DFT results

Meep, on r2SCAN gives trigonal Ti2Nb3Mo4 in P-3m1, trigonal a contrast of the mask's dense lines of 90.9 % and a mask's difference in best focus between two pitches of 14.3 nm.
Meep, on r2SCAN gives tetragonal HfCo2B2 in I4/mmm, tetragonal a contrast of the mask's dense lines of 98.2 % and a mask's difference in best focus between two pitches of 5.8 nm.